DFT results

α-quartz GeO2 (P3121), vacancy of Ge next to a vacancy of O | DFT (r2SCAN) (remark: the host may rearrange around v_Ge–v_O(0); v_Ge–v_O(0) may not be converged; v_Ge–v_O can rearrange into a lower defect) | metastable transition level above valence band (0/-1) 2.94 eV
Ge7Si9 (No. 6), (001) facet, terminated by Ge2Si2 over GeSi3, Ge3Si, GeSi3, Ge2Si2 and GeSi3, from the bulk band edges | DFT (r2SCAN) | ionization energy 5.05 eV
V2Te2O7F2 (No. 2), (010) facet, terminated by O over F | r2SCAN+U+rVV10 | moment within spheres of topmost atoms (V) 0.71 μB
α-RuP4 (No. 14), (111) facet, terminated by P over 2 P, P and 2 Ru, from the bulk band edges | DFT (r2SCAN) | ionization energy 5.31 eV